Calculated properties

α-Al2O3 (R-3c), Au_{i} center, charge state +1 | r²SCAN | Bader charge on a single Al atom at 2.5 Å from the defect centre: 2.51 e | Bader charge on a single O atom at 2.6 Å from the defect centre: -1.63 e | Bader charge on a single O atom at 2.7 Å from the defect centre: -1.70 e | Bader charge on a single O atom at 3.0 Å from the defect centre: -1.70 e | Bader charge on a single Al atom at 3.1 Å from the defect centre: 2.49 e | Bader charge on a single O atom at 3.2 Å from the defect centre: -1.63 e
AlN, O_{i} center, charge -2, atom: Al with 1 O at 1.79 Å and 4 N at 1.96 to 2.01 Å, 1.8 Å from the defect | r²SCAN | QTAIM atomic charge of Al in the ground state: 2.42 e | Al Bader charge variation ΔQ with respect to the perfect lattice: 0.02 e